First-principles data

monoclinic InBi (P2/m, monoclinic), ordered, space group P2/m, 42% unlike pairs by HSE (remark: doubtful: it includes the strain energy of another functional's geometry) -> relative energy vs. the P2/m ordering with 50% heteroatomic pairs 10.55 meV atom⁻¹